Calculations on the reaction O-H* + Ru(EtCp)2 → O-Ru(EtCp)* + EtCpH (Ru(EtCp)2 = bis(ethylcyclopentadienyl)ruthenium) at a full inhibitor layer of butyltrihydroxysilane (bound by Si(nBu)(OH)3 → SiC4H11O3* + H*; 2.8 per nm²) on methyl-terminated amorphous SiO2 with residual OH (2.8 Si-CH3 and 1.4 OH per nm²), a model of SiOCH (cell footprint 1.45 nm², gas pressure set to 10 Pa) with transition-state theory on optB88-vdW//r2SCAN+rVV10 (remark: not checked against measurements; a higher saddle may lie on the way; a lower path may exist; one patch of a glass that a learned potential made; the slab may have a lower form; with estimated vibrations) yield a log10[k(250 °C)/s⁻¹] for the adsorbed precursor state reacting of -25.4.
With rev-vdW-DF2, we obtain for the reaction Ru(cyclo[C(CHCH3)CHCHCHCH])(dmpd)* → Ru(dmpd)* + cyclo[C(CHCH3)CHCHCHCH]* on Ru(10-11) (dmpd: 2,4-dimethylpentadienyl) (remark: this method puts whole depositions too far uphill; close to its periodic image, so may depend on the cell's size) a reaction energy with each species adsorbed separately of -1.03 eV.